DFT results

(1-10)-oriented C18H20N4NiO6 surface (space group P-1, no. 2), outermost layer H (out of H2O), subsurface H, half a plane of C, C, H (out of CH), C, H, C (out of CH), H, half a plane of C, CO, H, HO (out of H2O) and N, from the bulk band edges by r2SCAN+rVV10 -> electron affinity 1.72 eV
(01-12)-oriented PtMgBa3O6 surface (space group R-3c, no. 167), outermost layer O, subsurface Ba, from the bulk band edges by r²SCAN -> electron affinity 1.14 eV
ScRhTe (space group F-43m), (100) surface, ending in half a plane of Rh over ScTe, from the bulk band edges by HSE -> electron affinity 2.78 eV
BaIn2P2 (space group P21/m), (10-1) surface, ending in In over 2 P, from the bulk band edges by HSE -> electron affinity 2.82 eV
(001)-oriented Mn2ZnF6 surface (space group P42/mnm, no. 136), outermost layer ZnF2, subsurface MnF2, from the bulk band edges by r2SCAN+U -> electron affinity 2.70 eV
(20-1)-oriented WRb2O4 surface (space group C2/m, no. 12), outermost layer Rb, subsurface O, from the bulk band edges by HSE -> electron affinity -0.42 eV
W3MoS8 (space group P-6m2), (0001) surface, ending in S over W, S, S, W, S, S and W, from the bulk band edges by HSE -> electron affinity 4.20 eV
CdZnTe2 (space group Cm), (11-3) surface, ending in CdZnTe2 over CdZnTe2, from the bulk band edges by r2SCAN+rVV10 -> electron affinity 4.03 eV
(100)-oriented MnBaAsF surface (space group P4/nmm, no. 129), outermost layer MnBaAsF, subsurface MnBaAsF, from the bulk band edges by HSE -> electron affinity 1.97 eV
(10-11)-oriented calcite-type FeBO3 surface, outermost layer half a plane of Fe, subsurface O, from the bulk band edges by r2SCAN+U -> electron affinity 5.40 eV
Ge5Si11 (space group Cm), (100) surface, ending in Ge2Si2 over GeSi3 and Ge2Si2, from the bulk band edges by r²SCAN -> electron affinity 4.17 eV
(01-12)-oriented PtCa4O6 surface (space group R-3c, no. 167), outermost layer half a plane of Ca, subsurface O, O, Ca and PtO, from the bulk band edges by HSE -> electron affinity -1.09 eV
(10-1)-oriented C10H12FeN6O2PdS4 surface (space group P-1, no. 2), outermost layer H, subsurface CN (out of CHN), N, 2 H, half a plane of C, 2 C, half a plane of H, H, C, N, CH (out of CHN) and HS, from the bulk band edges by r2SCAN+rVV10 -> electron affinity 5.06 eV
(11-20)-oriented ZnCd4O5 surface (space group R3m, no. 160), outermost layer ZnCd4O5, subsurface ZnCd4O5, from the bulk band edges by r²SCAN -> electron affinity 5.60 eV
Cs2B12H12 (space group Fm-3), (110) surface, ending in H over 2 H, B and B2H2, from the bulk band edges by HSE -> electron affinity 1.39 eV
(01-12)-oriented YInB2O6 surface (space group R-3, no. 148), outermost layer half a plane of O, subsurface half a plane of B2O2, half a plane of O and YIn, from the bulk band edges by r²SCAN -> electron affinity 3.23 eV
(010)-oriented Ag3RbTe2 surface (space group C2/m, no. 12), outermost layer Ag3RbTe2, subsurface Ag3RbTe2, from the bulk band edges by r2SCAN+rVV10 -> electron affinity 3.76 eV
(10-1)-oriented Ba6Si2O surface (space group P21/c, no. 14), outermost layer Ba, subsurface Ba and Ba, from the bulk band edges by HSE -> electron affinity 1.78 eV
(100)-oriented BaSn2O4H2 surface (space group P21/m, no. 11), outermost layer O, subsurface H, from the bulk band edges by r2SCAN+rVV10 -> electron affinity 3.21 eV
(100)-oriented MgCa2Sb2 surface (space group Cmc21, no. 36), outermost layer MgCa2Sb2, subsurface MgCa2Sb2, from the bulk band edges by HSE -> electron affinity 3.11 eV
(010)-oriented BiLaCaSrO6 surface (space group Pc, no. 7), outermost layer O, subsurface O and SrO, from the bulk band edges by HSE -> electron affinity 3.04 eV
(100)-oriented Al2ZnSe2S2 surface (space group C2, no. 5), outermost layer Se (out of SeS), subsurface S (out of SeS) and ZnAl2, from the bulk band edges by HSE -> electron affinity 4.09 eV
(111)-oriented TaCs2Cl6 surface (space group Fm-3m, no. 225), outermost layer Cs, subsurface 3 Cl, from the bulk band edges by HSE -> electron affinity 3.15 eV
(10-12)-oriented 2H delafossite InCuO2 surface, outermost layer O, subsurface CuO, from the bulk band edges by r²SCAN -> electron affinity 4.31 eV
(111)-oriented PtCs2H6 surface (space group Fm-3m, no. 225), outermost layer Cs, subsurface 3 H, from the bulk band edges by r²SCAN -> electron affinity 0.83 eV
(010)-oriented gamma-V2CoO6 surface (space group P-1, no. 2), outermost layer 3 O, subsurface V, from the bulk band edges by HSE -> electron affinity 5.27 eV
C12H8Ca2O6 (space group P21/c), (010) surface, ending in H over HO2, from the bulk band edges by r2SCAN+rVV10 -> electron affinity 3.12 eV
(010)-oriented Ge5Te4S surface (space group Imm2, no. 44), outermost layer GeTe, subsurface Te, from the bulk band edges by HSE -> electron affinity 3.72 eV
(001)-oriented Sn2S3 surface (space group P21/m, no. 11), outermost layer Sn, subsurface S, from the bulk band edges by r2SCAN+rVV10 -> electron affinity 4.39 eV [experimental value: Sn2S3 (Pnma): electron affinity = 3.56 eV (single crystal, 300 K, XPS and IPES)]
AgCuCdSiTe4 (space group I-4), (103) surface, ending in Te over Si, from the bulk band edges by r2SCAN+rVV10 -> electron affinity 4.34 eV
(311)-oriented Y2CaO4 surface (space group Fd-3m, no. 227), outermost layer half a plane of Y, subsurface 3 O, from the bulk band edges by r²SCAN -> electron affinity 0.32 eV
(001)-oriented TiC2O6 surface (space group P21/c, no. 14), outermost layer half a plane of O, subsurface C, 2 O, Ti, 2 O, C and 2 O, from the bulk band edges by r²SCAN -> electron affinity 6.22 eV